Simulation summary

Formula, Case, Method, Remark, Vertical level above valence band (charge 0 to +1) [eV], Vertical level below conduction band (charge 0 to +1) [eV], Vertical level above valence band (charge -1 to 0) [eV], Vertical level below conduction band (charge -1 to 0) [eV]
Si33.33O66.67 glass, "Mo-for-Si substitution (Mo_{Si}), site-averaged", HSE06, this method missed its lab check; a learned potential made the glass; HSE06 spreads holes too much in silica, 2.01, 5.48, 4.07, 3.42